Computed values

| compound | symmetry | system | functional | remark | result |
|---|---|---|---|---|---|
| oxygen at the coincidence-lattice interface of molybdenum (110) with the (0001) face of β-phase Si3N4 | - | 1.05 nm² of interface per solute atom, surface cell ratio 15:2, relative rotation 19.5°, residual Si3N4 strain 3.6% / 1.5% | DFT-r2SCAN | this method missed its lab check; an idealized interface, with no sites tried inside the Si3N4; the fracture surfaces are metastable | ΔW_sep per solute atom (Rice-Wang), solute on the Mo fracture surface, negative for embrittlement -1.10 eV; segregation-induced change in ideal work of fracture per unit area, solute ending up on the Mo fracture surface -0.17 J/m2 |
| Mg4Rh7P6 | No. 229 | r2SCAN lattice parameters and atomic positions | r2SCAN + SOC | - | G/A (ballistic) across (001) 0.229 ×10¹⁵ S/m²; G/A (ballistic) across (110) 0.245 ×10¹⁵ S/m²; G/A (ballistic) across (111) 0.256 ×10¹⁵ S/m² |
| gaseous GeH2(OMe) | - | name: dihydrido(methoxo)germanium | CCSD(T)//ωB97X-D3(BJ) | not checked against measurements | vertical ionisation energy (VIE) 8.23 eV; IP_ad 7.23 eV; vertical EA 1.07 eV; EA (adiabatic) 1.84 eV; vertical detachment energy of the anion 2.58 eV |
| gaseous InMe⁻ | - | doublet, anion of: methylindium | ωB97X-D3(BJ) | more diffuse functions might bind the anion more | r(In-C) 2.281 Å |
| N_O in amorphous In-Zn oxide (In:Zn = 2:1) | - | - | HSE06 (relaxed in HSE06) | a learned potential made the glass; not checked against measurements, and a related check on crystals missed | σ of ε(+1/-1) over sites 0.26 eV; σ of ε(+1/0) over sites 0.47 eV; σ of ε(0/-1) over sites 0.28 eV; site-to-site standard deviation of the charge transition level ε(+1/-1) relative to the VBM 0.25 eV; site-to-site standard deviation of the charge transition level ε(+1/0) relative to the VBM 0.46 eV; site-to-site standard deviation of the charge transition level ε(0/-1) relative to the VBM 0.28 eV |
| C at the Ir(111)/α-Al2O3(0001) coincidence interface with Al-terminated α-Al2O3 | - | ground-state solute site, one solute per 0.77 nm² of interface, lattice-matched at 3:1 surface cells with a 30° twist, Al2O3 strained by -1.1% and -1.1% | DFT-r2SCAN | an idealized interface, with no sites tried inside the Al2O3 | closest C-Ir separation at the solute atom 1.83 Å; net atomic charge of the C solute (Bader) -0.47 e; V_Vor(C solute) 10.1 Å^3 |
| amorphous Ga2O3 | - | nearest metal to an H on metal at an O vacancy holding two H (charge +2) | HSE06 ΔSCF on r2SCAN geometries | not checked against measurements; a learned potential made the glass; without the cell's charged background, about 0.2 eV higher per unit of positive charge | average Ga 2p chemical shift at 4 gallium sites from the mean gallium binding energy in the defect-free film 0.34 eV; minimum Ga 2p core-level shift (CLS) across 4 Ga sites, referenced to the mean Ga binding energy in the defect-free film -0.02 eV; highest gallium 2p binding-energy shift among the 4 sites occupied by gallium, with that element's mean in the defect-free film taken as zero 0.62 eV |
| indium zinc oxide (amorphous, 1 In per 3 Zn) | - | O atom (neighbours In at 2.10 Å (which has 5 O), Zn at 2.14 Å (4 O), In at 2.16 Å (5 O), In at 2.20 Å (6 O); 2.87 Å from the defect) at an O vacancy holding one H (charge +1; as H on metal; the missing O was bonded to 2 In and 2 Zn; nearest metals In at 2.1 Å, Zn at 2.2 Å, In at 2.5 Å, Zn at 2.7 Å and Zn at 2.7 Å) | DFT-r2SCAN | not checked against measurements; a learned potential made the glass; without the cell's charged background, about 0.2 eV higher per unit of positive charge; with the core hole its sign may differ | O 1s binding energy shift in the initial-state approximation, relative to the O mean in the pristine film 0.29 eV; ΔEB(O 1s, initial state) with respect to the same site in the defect-free cell 0.27 eV |